Computed values

crystal; case; theory; remark; Bader charge of the reacting O atom at the transition state [e]; Bader charge of the reacting Si atom at the transition state [e]; Bader charge of the reacting F atom at the transition state [e]; Bader charge of the reacting H atom at the transition state [e]
amorphous SiO2 with 4.1 OH per nm²; etch step (*O)3SiCl + HF(g) → (*O)2SiClF + *OH (HF breaking the Si-O back bond), at the Si that starts bonded to O at 1.61, O at 1.63, O at 1.64 and Cl at 2.01 Å, whose 1.64 Å bond breaks, 1.45 nm² cell; r²SCAN+rVV10; "one patch of a glass that a learned potential made; one site of one small amorphous model; the surface is metastable, as it has a lower form; charges from the smooth valence density"; -1.56; 3.17; -0.79; 0.70